Compound	Case	Functional	Remark	ε(+2/+1) − E_VBM, 4H-SiC [eV]	ε(+1/0) − E_VBM, 4H-SiC [eV]
O vacancy near the interface of SiO2 on the polar faces of 4H-SiC	3.1 Å into the amorphous SiO2 from interface 1, the Si face (0001) of 4H-SiC against SiO2, site bonded to 2 Si	HISS	one site in one model; a metastable level in HSE06; the same calculation in HSE06 missed its lab check	1.47	0.53